First-principles data

At the r2SCAN meta-GGA level, a potassium-for-strontium substitution (K_{Sr}) in intermetallic Sr3Pt in P312, #149 (substituted fraction x = 1/18) shows an a of 7.439 Å, a c of 7.128 Å, a ⟨dNN⟩ (dopant site, 2-fold coordination) of 3.213 Å and a volume change per atom of 0.545 %. According to DFT (PBEsol), the (100) facet of intermetallic RuCo2CuAl4 in I4/mmm, #139 (d_slab = 5.9 Å) has a DOS near EF (about ±0.2 eV) of 0.674 states/eV per atom, a spin polarization near the Fermi level of -5.60 % and a maximum local spin moment of 0.601 Bohr magnetons. According to DFT (PBEsol), KIBr in C2/m, #12 has a highest phonon frequency at q = 0 for the cell used in the calculation of 184.6 cm⁻¹ and an E_mix (ref. KBr2 and KI2, both C2/m) of -39.49 meV atom⁻¹. At the DFT (PBEsol) level, the (010) facet of SrAgBiSe3 (strontium silver bismuth selenide) in P2_1/m, #11 (d_slab = 8.4 Å) shows an E_vac − E_VBM of 5.18 eV. At the DFT-LDA level, CsK3Ag4F12 (cesium potassium silver fluoride) in P422, #89 (remark: doubtful: it includes the strain energy of another functional's geometry) shows an E_mix (ref. CsAgF3 and KAgF3, both I4/mcm) of -0.478 meV atom⁻¹. According to DFT (PBEsol), the (100) surface of NdCuGa3 in I4mm (4.2 Å film) has a net spin moment of 0.69 μB/atom. According to r²SCAN+SOC, a neutral S vacancy (site 3 of 3) in Y8S7 in I4/mmm (30-atom cell) has a computed HOMO-LUMO energy gap ΔEHL of 0.000 eV. At the r²SCAN+SOC level, intermetallic Ru5RhPt2 in P3m1, #156 shows a DOS near EF (about ±0.2 eV) of 0.982 states/eV per atom. At the DFT (PBEsol) level, the (11-20) facet of intermetallic InAl2 in P-3m1, #164 (d_slab = 6.0 Å) shows a surface energy of 0.68 J/m2. At the r2SCAN meta-GGA level, intermetallic Sc2RuIn in P4/mmm, #123 shows a DOS near EF (about ±0.2 eV) of 0.313 states/eV per atom. According to r2SCAN meta-GGA, the (11-20) facet of ZnSiO3 in R3m, #160 (d_slab = 9.4 Å) has a surface energy of -0.06 J/m2. According to HSE12s, the (100) surface of Na2Fe2OSe2 in I4/mmm (6.0 Å film) has a DOS near EF (about ±0.2 eV) of 0.099 states/eV per atom, a spin polarization near the Fermi level of 54.89 % and a maximum local spin moment of 3.489 Bohr magnetons. According to r2SCAN meta-GGA, a tin-for-arsenic substitution (Sn_{As}) in In2GaP2As in P-3m1, #164 (substituted fraction x = 1/4) (remark: doubtful) has a substitution energy E_sub of 0.55 eV. According to r²SCAN+D3(BJ), a sheet of W3MoS8 in Pm (2 layers) has a mean nearest-neighbour (NN) spacing of 2.403 Å, a geometric thickness (center to center of the outermost atoms) of 9.325 Å and an average spacing between neighboring layers of 6.203 Å. At the r2SCAN meta-GGA level, SrAuP (strontium gold phosphide) in P-6m2, #187 shows a volume per atom of 23.2 Å3/atom. At the r2SCAN meta-GGA level, the (100) facet of Ti2WSi2 (titanium tungsten silicide) in P4/mbm, #127 (d_slab = 9.7 Å) shows a mean nearest-neighbour (NN) spacing of 2.483 Å, a slab thickness between the outermost nuclei of 8.475 Å and a minimum atomic pair distance r_min of 2.368 Å.